| Crystal | Symmetry | Case | Theory | Elastic strain energy [meV/atom] | Average of the two in-plane principal stresses (tension taken as positive) [GPa] |
|---|---|---|---|---|---|
| HfTi₃O₈ | C2/m | ε_biax = +1% in the (100) plane | PET-MAD-S 1.6 (machine-learned potential) | 2.265 | 3.321 |
| HfGe2Si3N8 | Pm | +1.6% biaxial strain in the (100) plane, other dimensions held | MACE-MPA-0 (machine-learned potential) | 7.366 | 5.814 |